Computed values

[r2SCAN+rVV10 with HSE06 band edges] orthorhombic Sr₂Ta₂O₇ (010) covered by orthorhombic ScAlN₂ (110) [wurtzite (10-10)]: valence band discontinuity ΔEv (positive if higher in ScAlN₂) = 3.47 eV, conduction band discontinuity ΔEc (positive if higher in ScAlN₂) = 3.32 eV
[r2SCAN+rVV10 with HSE06 band edges] trigonal BaMg₂Sb₂ (0001) covered by tetragonal ZnSnAs₂ (110): valence band discontinuity ΔEv (positive if higher in ZnSnAs₂) = -0.0666 eV, conduction band discontinuity ΔEc (positive if higher in ZnSnAs₂) = -0.589 eV
[r2SCAN+rVV10 with HSE06 band edges] cubic BP (110) covered by monoclinic Y₂MoO₆ (010): valence band discontinuity ΔEv (positive if higher in Y₂MoO₆) = -2.60 eV, conduction band discontinuity ΔEc (positive if higher in Y₂MoO₆) = -1.22 eV
[r2SCAN+rVV10 with HSE06 band edges] hexagonal GaN (112̄0) covered by orthorhombic AlInN₂ (100) [wurtzite (11-20)], coincidence cell 2: valence band discontinuity ΔEv (positive if higher in AlInN₂) = -0.0652 eV, conduction band discontinuity ΔEc (positive if higher in AlInN₂) = -0.750 eV
[r2SCAN+rVV10 with HSE06 band edges] P63/mmc GaSe(0001) on Fd-3m Si(100), fit 3: valence band discontinuity ΔEv (positive if higher in GaSe) = -0.532 eV, conduction band discontinuity ΔEc (positive if higher in GaSe) = 0.146 eV [experiment: the interface of Si with GaSe: valence band offset 0.74 eV (in size, amorphous Si on cleaved GaSe, photoemission), conduction band offset 0.2 eV (in size, amorphous Si on cleaved GaSe, photoemission)]
[r2SCAN+rVV10 with HSE06 band edges] rhombohedral RbSmO₂ (101̄4) covered by hexagonal PbI₂ (0001) [4H polytype] (remark: 4f levels left out): valence band discontinuity ΔEv (positive if higher in PbI₂) = -1.21 eV, conduction band discontinuity ΔEc (positive if higher in PbI₂) = -3.90 eV
[r2SCAN+rVV10 with HSE06 band edges] P-1 HfZrO4(110) [baddeleyite (110)] on P2/c LuTaO4(010): valence band discontinuity ΔEv (positive if higher in HfZrO₄) = 1.20 eV, conduction band discontinuity ΔEc (positive if higher in HfZrO₄) = 0.865 eV
[r2SCAN+rVV10 with HSE06 band edges] orthorhombic Ag₂SeO₄ (011) covered by orthorhombic PbZrO₃ (100): valence band discontinuity ΔEv (positive if higher in PbZrO₃) = 0.830 eV, conduction band discontinuity ΔEc (positive if higher in PbZrO₃) = 2.33 eV
[r2SCAN+rVV10 with HSE06 band edges] Pnma LaBO3(011) on P63/mmc WSe2(0001): valence band discontinuity ΔEv (positive if higher in LaBO₃) = -1.10 eV, conduction band discontinuity ΔEc (positive if higher in LaBO₃) = 4.22 eV
[r2SCAN+rVV10 with HSE06 band edges] cubic BN (100) covered by HfO₂ (010) (Pbca): valence band discontinuity ΔEv (positive if higher in HfO₂) = -1.85 eV, conduction band discontinuity ΔEc (positive if higher in HfO₂) = -1.63 eV
[r2SCAN+rVV10 with HSE06 band edges] cubic BaF₂ (110) covered by cubic Cu₃TaS₄ (110): valence band discontinuity ΔEv (positive if higher in Cu₃TaS₄) = 4.33 eV, conduction band discontinuity ΔEc (positive if higher in Cu₃TaS₄) = -1.66 eV
[r2SCAN+rVV10 with HSE06 band edges] cubic KF (100) covered by cubic SrTiO₃ (100): valence band discontinuity ΔEv (positive if higher in SrTiO₃) = 3.11 eV, conduction band discontinuity ΔEc (positive if higher in SrTiO₃) = -1.95 eV
[r2SCAN+rVV10 with HSE06 band edges] R-3m RbNdS2(0001) on Fd-3m C(111) (remark: 4f levels left out): valence band discontinuity ΔEv (positive if higher in RbNdS₂) = 2.24 eV, conduction band discontinuity ΔEc (positive if higher in RbNdS₂) = 0.0112 eV
[r2SCAN+rVV10 with HSE06 band edges] P-3m1 BaMg2Sb2(0001) on P-4m2 AlInAs2(100) [zincblende (110)]: valence band discontinuity ΔEv (positive if higher in BaMg₂Sb₂) = 0.305 eV, conduction band discontinuity ΔEc (positive if higher in BaMg₂Sb₂) = 0.0734 eV
[r2SCAN+rVV10 with HSE06 band edges] F-43m AgI(110) on I-42d CuInS2(110), fit 2: valence band discontinuity ΔEv (positive if higher in AgI) = -0.396 eV, conduction band discontinuity ΔEc (positive if higher in AgI) = 0.691 eV
[r2SCAN+rVV10 with HSE06 band edges] rhombohedral Bi₂Te₂S (0001) covered by tetragonal CaZnF₄ (001): valence band discontinuity ΔEv (positive if higher in CaZnF₄) = -5.00 eV, conduction band discontinuity ΔEc (positive if higher in CaZnF₄) = 2.59 eV
[r2SCAN+rVV10 with HSE06 band edges] rhombohedral CrCl₃ (0001) covered by cubic PbS (100): valence band discontinuity ΔEv (positive if higher in PbS) = 3.44 eV, conduction band discontinuity ΔEc (positive if higher in PbS) = -0.0283 eV
[r2SCAN+rVV10 with HSE06 band edges] tetragonal BaTiO₃ (100) covered by orthorhombic KAs (001): valence band discontinuity ΔEv (positive if higher in KAs) = 3.12 eV, conduction band discontinuity ΔEc (positive if higher in KAs) = 1.18 eV
[r2SCAN+rVV10 with HSE06 band edges] orthorhombic InGaN₂ (010) [wurtzite (10-10)] covered by orthorhombic MgTi₂O₅ (110): valence band discontinuity ΔEv (positive if higher in MgTi₂O₅) = -1.93 eV, conduction band discontinuity ΔEc (positive if higher in MgTi₂O₅) = 0.927 eV
[r2SCAN+rVV10 with HSE06 band edges] cubic MgO (100) covered by cubic CsCl (100): valence band discontinuity ΔEv (positive if higher in CsCl) = -1.80 eV, conduction band discontinuity ΔEc (positive if higher in CsCl) = -1.91 eV
[r2SCAN+rVV10 with HSE06 band edges] rhombohedral InSe (0001) covered by cubic AgBr (100), coincidence cell 2: valence band discontinuity ΔEv (positive if higher in AgBr) = 0.181 eV, conduction band discontinuity ΔEc (positive if higher in AgBr) = 1.00 eV
[r2SCAN+rVV10 with HSE06 band edges] tetragonal SnO₂ (100) covered by rhombohedral Ba₃As₂O₈ (011̄2): valence band discontinuity ΔEv (positive if higher in Ba₃As₂O₈) = 0.0860 eV, conduction band discontinuity ΔEc (positive if higher in Ba₃As₂O₈) = 3.50 eV
[r2SCAN+rVV10 with HSE06 band edges] cubic InP (110) covered by orthorhombic BaSiO₃ (001): valence band discontinuity ΔEv (positive if higher in BaSiO₃) = -2.35 eV, conduction band discontinuity ΔEc (positive if higher in BaSiO₃) = 2.73 eV
[r2SCAN+rVV10 with HSE06 band edges] tetragonal LaOF (100) covered by cubic BP (110): valence band discontinuity ΔEv (positive if higher in BP) = -0.136 eV, conduction band discontinuity ΔEc (positive if higher in BP) = -4.58 eV